Simulation summary

Formula, System, Theory, Remark, Thermochemical threshold Eth(0 K) [eV]
gas-phase dissociative ionization e⁻ + SnH3(NMe2) → SnH3 + NMe2⁺ + 2 e⁻, -, PBE0-D3(BJ)//ωB97X-D3(BJ), "not checked against measurements; a ground state's spin is unsure; the ion is taken intact, though it has a lower isomer", 11.08
dissociative electron capture by gaseous HfCl4(CO) to form the HfCl4⁻ anion and neutral CO, -, PBE0-D3(BJ)//ωB97X-D3(BJ), not checked against measurements, -0.84
loss of I⁻ from CH2ClI on gas-phase electron attachment to leave neutral CH2Cl, -, PBE0-D3(BJ)//ωB97X-D3(BJ), not checked against measurements, -0.91
gas-phase dissociative electron attachment e⁻ + SiMe2(NC4H8) → SiMe2 + NC4H8⁻, ligand: pyrrolidino, r2SCAN-D4//ωB97X-D3(BJ), not checked against measurements, 2.49
gas-phase ion-pair formation e⁻ + PMe2(NHMe) → PMe2⁻ + NHMe⁺ (rearranged) + e⁻, -, B2GP-PLYP-D3(BJ)//ωB97X-D3(BJ), not checked against measurements, 8.59
gas-phase dissociative electron attachment e⁻ + TiMe3 → TiMe2⁻ + CH3, -, CCSD(T)//ωB97X-D3(BJ), not checked against measurements, 2.23
gas-phase dissociative electron attachment e⁻ + Nb(NtBu)Br2 → NbBr2⁻ + NtBu, -, ωB97M-V//ωB97X-D3(BJ), not checked against measurements; a ground state's spin is unsure, 3.64
dissociative electron attachment to gas-phase RuO3F2 yielding RuO2F2⁻ + O, -, PBE0-D3(BJ)//ωB97X-D3(BJ), not checked against measurements, -1.59
gas-phase dissociative ionization e⁻ + AlH(SMe) → AlH + SMe⁺ + 2 e⁻, -, B2GP-PLYP-D3(BJ)//ωB97X-D3(BJ), not checked against measurements, 11.55
loss of H⁻ from MgH2 on gas-phase electron attachment to leave neutral MgH, -, ωB97M-V//ωB97X-D3(BJ), not checked against measurements, 2.30
gas-phase ion-pair formation e⁻ + Rh(EtCp)(CO) → Rh(CO)⁺ + EtCp⁻ + e⁻, -, B2GP-PLYP-D3(BJ)//ωB97X-D3(BJ), not checked against measurements; a ground state's spin is unsure, 9.51
the gas-phase dissociative electron attachment e⁻ + SnEtCl → SnEt⁻ + Cl, -, PBE0-D3(BJ)//ωB97X-D3(BJ), not checked against measurements, 2.99
the gas-phase dissociative ionization e⁻ + HfCl(NH3) → Hf(NH3)⁺ + Cl + 2 e⁻, -, CCSD(T)//ωB97X-D3(BJ), not checked against measurements; spin-contaminated, 10.89
the gas-phase dissociative electron attachment e⁻ + InCl2(NH3) → InCl(NH3) + Cl⁻, -, B2GP-PLYP-D3(BJ)//ωB97X-D3(BJ), not checked against measurements, -1.32
dissociative electron capture by gaseous AlH3(PH3) to form the AlH3⁻ anion and neutral PH3, -, ωB97M-V//ωB97X-D3(BJ), not checked against measurements, 0.27
the gas-phase ion-pair formation e⁻ + LuH → Lu⁺ + H⁻ + e⁻, -, B2GP-PLYP-D3(BJ)//ωB97X-D3(BJ), not checked against measurements, 7.71